According to harmonic transition-state theory on r2SCAN+rVV10//rev-vdW-DF2, the reaction CH3C(C)C(CH3)O* → CH3C(C)C(CH2)O* + H* on Ru(0001) (remark: the same calculation in rev-vdW-DF2 missed its lab check on barriers) has a log10 of the forward rate constant in s⁻¹ (200 °C) of 8.4, a log10 of the forward rate constant in s⁻¹ (300 °C) of 9.1, a log10 of the forward rate constant in s⁻¹ (400 °C) of 9.6 and a log10 of the backward rate constant in s⁻¹ (300 °C, per site at unit coverages) of 5.8.
At the rev-vdW-DF2 level, an adatom of Y on free-standing monolayer 2H-MoS2 (remark: such values missed their lab check) shows a transition level above valence band (+2/+1) of 0.09 eV, a transition level below conduction band (+2/+1) of 1.64 eV and a transition level relative to the vacuum level (+2/+1) of -6.07 eV.
At the RPBE//rev-vdW-DF2 level, an adlayer of EtCp on Ni-terminated δ-Ni2Si(100) (axes b < a < c) (cell cross-section 1.05 nm^2) (remark: not checked against measurements) shows a mean formation energy per adsorbate (1.0 per nm², against CH4(g) and H2(g)) of 7.61 eV, a mean formation energy per adsorbate (1.9 per nm², against CH4(g) and H2(g)) of 7.82 eV, a mean formation energy per adsorbate (2.9 per nm², against CH4(g) and H2(g)) of 8.38 eV, a mean formation energy per adsorbate (3.8 per nm², against CH4(g) and H2(g)) of 8.70 eV and a mean formation energy per adsorbate (4.8 per nm², against CH4(g) and H2(g)) of 9.19 eV.
According to r2SCAN+rVV10, InMe3 adsorbed on amorphous Si2N2O with 1.7 NH2, 3.4 OH and 3.4 NH per nm² (coverage 0.85 × 10¹⁴ cm⁻², molecular state) (remark: one small patch, and a learned potential made the glass; the surface is metastable, as it has a lower form) has a net Bader charge on the adsorbate of 0.00 e and a vacuum level shift on adsorption of 0.27 eV.